First-principles data

Crystal & Symmetry & System & Method & Remark & Result \\
\hline
α-Al2O3 & - & Mn at the Al position, charge +1, spin 3/2, about C3 symmetry, nucleus: Al with 6 O at 1.85 to 1.96 Å, 3.28 Å from the atom with the most spin, mean of 3 alike & r2SCAN on HSE06 geometries & the sign means little, as η is near 1 & ²⁷Al C_Q -1.73 MHz \\
the aqueous cleavage of the Si-N bond of Si(CH3)(OH)2-NHSiH3 (a cluster model of SiCN) by HF with HCl & - & 3 further explicit waters, etchant at 1 mol/L, its parts already together, associative path & ωB97M-V/SMD//B3LYP-D4 & this method missed its lab check; in ωB97M-V/SMD it lies below a neighboring minimum, so is no barrier from that side & G(TS2) − G(separated reactants) for the Si–N bond-breaking step at 25 °C -12.4 kJ mol⁻¹ \\
Mo3Si & Pm-3n & vacancy-assisted Sn migration, on Mo's site, paired with a vacancy of Mo, rich limits set by the pure elements or spontaneous vacancies, ignoring other compounds & optB86b-vdW on r2SCAN geometries & the same calculation in r2SCAN missed its lab check; an upper bound; diffusion in real samples may be far faster & diffusion activation energy at the equilibrium vacancy concentration under Mo-rich conditions 3.88 eV; diffusion activation energy at the equilibrium vacancy concentration under Si-rich conditions 3.48 eV \\
Si-Si scission by F⁻(aq) (Si model cluster: Si(SiH3)(OH)2-SiH3) & - & 2 further explicit waters, etchant at 1 mol/L, associative path & ωB97M-V/SMD//B3LYP-D4 & this method missed its lab check & electronic energy of the pre-reaction complex with respect to the separated reactants -58.1 kJ mol⁻¹; E_el(TS1, Si-F formation) − E_el(separated reactants) -33.8 kJ mol⁻¹; ΔE_el (separated reactants → INT1 adduct) -55.3 kJ mol⁻¹; relative electronic energy of TS2 (Si–Si scission, separated reactants = 0) -38.8 kJ mol⁻¹; ΔE_elec of INT2 (bond broken, new group on the center) vs. separated reactants -44.9 kJ mol⁻¹; third-step (H transfer) transition-state electronic energy relative to the reactants at infinite separation -38.0 kJ mol⁻¹ \\